First-principles data

Calculations on TlGa2P3 in I-4m2 with WC (remark: doubtful: the gap is so narrow that the bands may be inverted) yield an electron effective mass of 0.02 m_e.
Calculations on Sn2GeSiO8 in I-4 (+0.8% biaxial strain in the (110) plane) with revTPSS yield an electron effective mass of 0.20 m_e.
Calculations on germanium(IV) nitride in I-43d ((110) biaxial strain, ε = -1.5%) with DFT (PBE) yield an electron effective mass of 0.21 m_e.
With DFT (PBEsol), we obtain for CdZn5S6 in R3m (+2% strain along the [0001] axis, no transverse cell relaxation) an electron effective mass of 0.16 m_e.
Calculations on α-aluminium arsenate with PBE+D3(BJ) yield an electron effective mass of 0.53 m_e.
With DFT (PBEsol), we obtain for ilmenite-type magnesium metagermanate an electron effective mass of 0.33 m_e.
Calculations on Ta3NbO10 in Pmm2 with SCAN yield an electron effective mass of 0.59 m_e.
With DFT (PBEsol), we obtain for SnGe2SiO8 in Immm (ε_[001] = +3%, uniaxial) an electron effective mass of 0.25 m_e.
With vdW-DF-cx, we obtain for Ba2SrHf3O9 in Amm2 (in the Ba2SrTi3O9 lattice) an electron effective mass of 0.42 m_e.
Calculations on SrIn2P2 in P63/mmc (+3% uniaxial strain along [0001], other dimensions held) with DFT (PBE) yield an electron effective mass of 0.06 m_e.
Calculations on LaH2Cl in P6/mmm with r2SCAN meta-GGA yield an electron effective mass of 0.79 m_e.
Calculations on WMoS2Se2 in P-6m2 (+1.5% strain along the [1-100] axis, no transverse cell relaxation) with GFN1-xTB (tight binding) yield an electron effective mass of 0.57 m_e.
With DFT-LDA, we obtain for Ca2Br3I in P-6m2 an electron effective mass of 0.40 m_e.
With DFT (PBE), we obtain for magnesium germanium nitride in R-3m an electron effective mass of 0.39 m_e.
Calculations on Pb2ZrSnO6 in P4/mmm with vdW-DF-cx yield an electron effective mass of 0.26 m_e.
Calculations on ScIn3O6 in R3 with DFT-LDA yield an electron effective mass of 0.28 m_e.